Calculated properties

At the DFT (r2SCAN) level, cubic calcium metastannate shows a theoretical smallest direct gap of 3.585 eV.
According to HSEsol, SnGaKSeS₃ in P1 has a bulk modulus of 19 GPa.
According to PET-MAD-S 1.6+D3(BJ) (machine-learned potential), B₂NP in Pmc2₁ has a volume of 8.6 Å³/atom.
According to DFT (PBEsol), rhombohedral lanthanum aluminum oxide (+1.2% [11̄00] uniaxial strain) (remark: without LO-TO splitting) has a highest zone-center phonon frequency of 744 cm-1.